Calculated properties

1. Pd3Cu3Sn2 (space group Pmm2, #25), neutral Pd-site vacancy (site 2 of 2), 32-atom cell: r2SCAN+SOC density of states within about 0.4 eV of the Fermi level 0.349 states/eV per atom
2. Mg2ScAu4Al (space group R-3m, #166), neutral Au antisite on the Al site, 32-atom cell: HISS density of states within about 0.4 eV of the Fermi level 0.320 states/eV per atom
3. BaCa3Pd (space group Pm-3m, #221): r2SCAN+SOC density of states within about 0.4 eV of the Fermi level 0.848 states/eV per atom
4. SrMg6Al2 (space group P4/mmm, #123), Y substitutional on Sr, 1 in 4: PBEsol density of states within about 0.4 eV of the Fermi level 0.433 states/eV per atom
5. La6In2C (space group Fm-3m, #225), Zn substitutional on In, 1 in 8: r2SCAN+rVV10 density of states within about 0.4 eV of the Fermi level 0.940 states/eV per atom
6. hafnium dodecaboride (HfB12) (space group Fm-3m, #225), C substitutional on B, 8.33% C: PBEsol density of states within about 0.4 eV of the Fermi level 0.116 states/eV per atom
7. Nb2AlC MAX phase (space group P63/mmc): BEEF-vdW density of states within about 0.4 eV of the Fermi level 0.367 states/eV per atom
8. Sc2Rh4ZnGa (space group P4/mmm): r2SCAN+SOC density of states within about 0.4 eV of the Fermi level 0.315 states/eV per atom